DFT results

crystal & symmetry & functional & result \\
\hline
trigonal Cr$_5$Ge & #164 & r2SCAN & net magnetization 0.00 μ_B/atom \\
Na4B2O5 & C2/c & r2SCAN & net magnetization 0.00 μ_B/atom \\
monoclinic ZnSi$_2$O$_5$ & #7 & r2SCAN & theoretical min. direct gap 3.88 eV \\
monoclinic ScSe$_2$ & #12 & r2SCAN & mean atomic volume 24.5 Å³ per atom \\